Hf4TiN4 (space group I4/m) by GGA-PBEsol → lowest zone-center optical phonon frequency (negative if imaginary) 136.9 1/cm
Co2Ag2Cu3 (space group C2/m) by MACE-MPA-0 (machine-learned potential) → lowest zone-center optical phonon frequency (negative if imaginary) 91.83 1/cm
CaBa2F6 (space group Immm, #71) by GGA-PBEsol → lowest zone-center optical phonon frequency (negative if imaginary) 83.26 1/cm
SnRh2Mg4Ge (space group P-6m2, #187) by GGA-PBEsol → lowest zone-center optical phonon frequency (negative if imaginary) 78.44 1/cm
Sr5N2Se2 (space group C2/m, #12) by GGA-PBEsol → lowest zone-center optical phonon frequency (negative if imaginary) 54.84 1/cm
TiScSi (space group P4/nmm, #129) by PET-OMat-S (machine-learned potential) → lowest zone-center optical phonon frequency (negative if imaginary) 153.8 1/cm
AgPS (space group Pnma, #62) by SevenNet-0 (machine-learned potential) → lowest zone-center optical phonon frequency (negative if imaginary) 19.77 1/cm
GaNi2P (space group P2_1/c, #14) by MACE-MPA-0 (machine-learned potential) → lowest zone-center optical phonon frequency (negative if imaginary) 92.12 1/cm
NbTaN2 (space group Imm2, #44) by GGA-PBEsol → lowest zone-center optical phonon frequency (negative if imaginary) 195.8 1/cm
GaPdF6 (space group P-1, #2) by GGA-PBEsol → lowest zone-center optical phonon frequency (negative if imaginary) 126.3 1/cm
Tl2ZrSe3 (space group P21/m) by GGA-PBEsol → lowest zone-center optical phonon frequency (negative if imaginary) 28.99 1/cm
Bi2S2Te (space group R3m, #160) by PET-OMAD-S+D3(BJ) (machine-learned potential) → lowest zone-center optical phonon frequency (negative if imaginary) 41.10 1/cm
BiGdO4 (space group P2_1/c, #14) by r²SCAN → lowest zone-center optical phonon frequency (negative if imaginary) 63.16 1/cm
SnAg2BeSe4 (space group I-4, #82) by PET-OMat-S (machine-learned potential) → lowest zone-center optical phonon frequency (negative if imaginary) 31.02 1/cm
HfLa4As5 (space group I4, #79) by PET-OMat-S (machine-learned potential) → lowest zone-center optical phonon frequency (negative if imaginary) 69.09 1/cm
Ga2Ru2Sc (space group P4/mbm, #127) by GGA-PBEsol → lowest zone-center optical phonon frequency (negative if imaginary) 11.67 1/cm
SrMnPdAs2 (space group I-4m2) by MACE-MPA-0 (machine-learned potential) (remark: doubtful: it relaxed to a cell whose proportions differ from the given one's by over 8%) → lowest zone-center optical phonon frequency (negative if imaginary) 57.46 1/cm
MgCdSeTe (space group Cc) by PET-MAD-S 1.6 (machine-learned potential) → lowest zone-center optical phonon frequency (negative if imaginary) 47.27 1/cm
AuCu3Sn2Bi2 (space group P3m1) by GGA-PBEsol → lowest zone-center optical phonon frequency (negative if imaginary) 51.58 1/cm
RhCo8 (space group I4/mmm) by r²SCAN → lowest zone-center optical phonon frequency (negative if imaginary) 159.5 1/cm
MgLa2HfO6 (space group R-3) by GGA-PBEsol → lowest zone-center optical phonon frequency (negative if imaginary) -59.50 1/cm
half-Heusler SnCoTa (space group F-43m, #216) by GGA-PBEsol → lowest zone-center optical phonon frequency (negative if imaginary) 185.0 1/cm, one-third of the trace of the high-frequency dielectric tensor 21.21, polarization-averaged long-wavelength refractive index 4.606, birefringence n∥ − n⊥ relative to the optic axis 0.000
LaSeO3F (space group P-1) by GGA-PBEsol → lowest zone-center optical phonon frequency (negative if imaginary) 36.43 1/cm
copper germanate (CuGeO3) (space group C2/m, #12) by rVV10 (remark: not the ground state) → lowest zone-center optical phonon frequency (negative if imaginary) 99.44 1/cm